[HSE06 (partly with r2SCAN force constants) + T-matrix and Boltzmann transport] wurtzite gallium nitride (space group P63mc), Sn dopant on a Ga site (Sn_Ga), charge +1, no free-carrier scattering, 1e20 defects/cm³, 300 K, relaxation-time approximation (remark: the same calculation in r2SCAN missed its lab check on dopants that give free carriers; the defect's scattering is probably a little low): frequency at which the cumulative κL reaches 50% of its total = 2.5 THz, MFP below which phonons contribute 50% of the lattice thermal conductivity = 650 nm
[HSE06 (partly with r2SCAN force constants) + T-matrix and Boltzmann transport] 4H-silicon carbide (space group P63mc), W dopant on a Si site (W_Si), 4H polytype, quasi-cubic (k) Si site, charge +2, no free-carrier scattering, 1e20 defects/cm³, 300 K, relaxation-time approximation (remark: the same calculation in r2SCAN missed its lab check on dopants that give free carriers; the defect's scattering is probably a little low; from a small supercell, whose images affect the defect strongly): frequency at which the cumulative κL reaches 50% of its total = 2.7 THz, MFP below which phonons contribute 50% of the lattice thermal conductivity = 190 nm
[r2SCAN + T-matrix and Boltzmann transport] rock-salt magnesium oxide, As at an interstitial site (As_i), charge +3, no free-carrier scattering, 1e20 defects/cm³, 300 K, relaxation-time approximation (remark: this method missed its lab check on dopants that give free carriers; the defect's scattering is probably a little low): frequency at which the cumulative κL reaches 50% of its total = 5.5 THz, MFP below which phonons contribute 50% of the lattice thermal conductivity = 19 nm
[r2SCAN + T-matrix and Boltzmann transport] zinc-blende GaP (space group F-43m), vacancy on P's site, charge +3, no free-carrier scattering, 1e20 defects/cm³, 300 K, relaxation-time approximation (remark: this method missed its lab check on dopants that give free carriers; the defect's scattering is probably a little low; a lower structure may have been missed; this charge state may not be the stable one): frequency at which the cumulative κL reaches 50% of its total = 1.2 THz, MFP below which phonons contribute 50% of the lattice thermal conductivity = 410 nm
[r2SCAN + T-matrix and Boltzmann transport] wurtzite zinc oxide, P dopant on an O site (P_O), neutral, 1 unpaired electron, 1e20 defects/cm³, 300 K, relaxation-time approximation (remark: this method missed its lab check; leaves out scattering by the defect's spin or reorientation; the change in the bonds probably reaches beyond the atoms calculated): frequency at which the cumulative κL reaches 50% of its total = 2.3 THz, MFP below which phonons contribute 50% of the lattice thermal conductivity = 54 nm
[PBEsol (partly with r2SCAN force constants) + T-matrix and Boltzmann transport] cubic boron arsenide, P dopant on a B site (P_B), charge +1, 1 unpaired electron, no free-carrier scattering, 1e20 defects/cm³, 300 K, relaxation-time approximation (remark: the same calculation in r2SCAN missed its lab check on dopants that give free carriers; leaves out scattering by the defect's spin or reorientation; rough, as its electronic state depends on the k-points): frequency at which the cumulative κL reaches 50% of its total = 4.3 THz, MFP below which phonons contribute 50% of the lattice thermal conductivity = 190 nm
[HSE06 (partly with r2SCAN force constants) + T-matrix and Boltzmann transport] zinc-blende gallium arsenide (space group F-43m), F dopant on an As site (F_As), charge +2, F relaxed off the site, no free-carrier scattering, 1e20 defects/cm³, 300 K, relaxation-time approximation (remark: the same calculation in r2SCAN missed its lab check on dopants that give free carriers; the defect's scattering is probably a little low): frequency at which the cumulative κL reaches 50% of its total = 1.2 THz, MFP below which phonons contribute 50% of the lattice thermal conductivity = 190 nm
[PBEsol (partly with r2SCAN force constants) + T-matrix and Boltzmann transport] rhombohedral indium gallium zinc oxide (ZnInGaO4) (space group R3m), La dopant on an In site (La_In), ordered model, neutral, 1e20 defects/cm³, 300 K, relaxation-time approximation (remark: the same calculation in r2SCAN missed its lab check; the real, disordered material conducts heat much less well): frequency at which the cumulative κL reaches 50% of its total = 1.5 THz, MFP below which phonons contribute 50% of the lattice thermal conductivity = 210 nm